First-principles data

Calculations on a peroxide center from intrinsic hole trapping (q = +2) in amorphous indium-gallium-zinc oxide with a metal atom ratio of 3:2:1 (on atoms within a few Å of an O site at the top of the valence band, originally bonded to Ga at 1.96 Å, Zn at 1.97 Å, Zn at 2.04 Å, In at 2.32 Å) with HSE06 (relaxed in HSE06) (remark: a learned potential made the glass; not checked against measurements, and a related check on crystals missed; one site in one model) yield an effective U parameter (correlation energy) of -0.47 eV.
With transition-state theory on HSE06-D3(BJ)//r2SCAN+rVV10, we obtain for the etch step (*Si)2SiF2 + H2O(g) → (*Si)SiF2(OH) + *SiH (H2O breaking the Si-Si back bond; once the site has reacted with 1 F2) on (2×1)-reconstructed Si(100) surface with each dimer atom capped by a single F (1.18 nm² cell) (remark: r2SCAN+rVV10 missed its lab check on barriers) a log10(r/s⁻¹) for barrier crossing per vacant site from the gas at 1 Torr and 25 °C of -8.7, a log10(r/s⁻¹) for barrier crossing per vacant site from the gas at 1 Torr and 250 °C of -4.3, a log10(r/s⁻¹) for barrier crossing per vacant site from the gas at 1 Torr and 600 °C of -1.8, a log10 of the rate constant in s⁻¹ for passage from the adsorbed state through the TS at 25 °C of -5.2, a log10 of the rate constant in s⁻¹ for passage from the adsorbed state through the TS at 250 °C of 1.9 and a log10 of the rate constant in s⁻¹ for passage from the adsorbed state through the TS at 600 °C of 5.7.